Formula	Space group	Case	Theory	Remark	Result
rhombohedral MgCN2 (magnesium cyanamide)	R-3m, No. 166	-0.5% strain applied along the [0001] axis	DD-r²SCANH	-	computed band gap 6.6 eV
LaYHgZn	F-43m	-	PBEsol+SOC	-	energy of formation -0.4 eV per atom
tetragonal Cu2AlBSe4	I-4, No. 82	-	r²SCAN	without LO-TO splitting	top optical phonon 539 cm⁻¹
tetragonal Sc-Ru-Pd compound Sc2RuPd	P4/mmm, No. 123	-	rev-vdW-DF2	-	lowest optical phonon at the zone centre (negative if imaginary) 125.4 cm⁻¹
tetragonal AlB2As3	I-4m2, No. 119	-	PET-OMAD-S (machine-learned potential)	-	mean lattice thermal conductivity at 300 K 81.11 W/(m K); lattice thermal conductivity across the c axis at 300 K 96.89 W/(m K); mean lattice thermal conductivity at 300 K with a single isotope of each element 82.48 W/(m K)
hexagonal potassium actinium telluride KAcTe2	P63/mmc, No. 194	-	r²SCAN+D4+SOC	-	volume 41 Å³ per atom
trirutile zinc tantalate	-	+3% strain along the [001] axis, no transverse cell relaxation	MACE-MPA-0 (machine-learned potential)	-	energy relative to the unstrained cell 11.64 meV/atom; uniaxial stress, positive in tension 10.07 GPa
rhombohedral cesium indium oxide CsInO2	R-3m, No. 166	lattice fixed to that of RbInO2	r²SCAN	-	computed band gap 3.1 eV
hexagonal Ta-Ir-Al compound TaIrAl	P-62m, No. 189	-	SevenNet-0 (machine-learned potential)	-	elastic constant C44 46.74 GPa; Poisson's ratio (Hill average) 0.415; longitudinal speed of sound in a polycrystal 4.120 km/s; transverse speed of sound in a polycrystal 1.570 km/s; elastic Debye temperature 211.2 K
monoclinic Rb5AgC2O6F2	Pm, No. 6	-	SevenNet-l3i5 (machine-learned potential)	-	lowest optical phonon at the zone centre (negative if imaginary) -59.60 cm⁻¹
rhombohedral manganese hafnium oxide MnHfO3	R-3, No. 148	lattice fixed to that of MnPtO3	r²SCAN	without LO-TO splitting	top optical phonon 695 cm⁻¹
trigonal Pb3SSe2	P-3m1, No. 164	-	LDA	-	energy of formation -0.6 eV per atom
CsKLi2ZrSe4	P2	-	GGA-PBEsol	-	longitudinal speed of sound in a polycrystal 2.675 km/s; transverse speed of sound in a polycrystal 1.481 km/s; elastic Debye temperature 158.7 K
trigonal SrZrSeO6	P312, No. 149	-	r²SCAN	-	static permittivity 13
trigonal barium magnesium gold silicide BaMgAu2Si2	P-3m1, No. 164	-	GGA-PBEsol	doubtful	resistivity from phonons at 300 K (along c) 81.27 μΩ cm
LiBaZnF6	P312	-	r²SCAN	doubtful: a missing or small moment may come from starting with too little spin, or none	density of states within about 0.2 eV of the Fermi level 0.995 states/eV per atom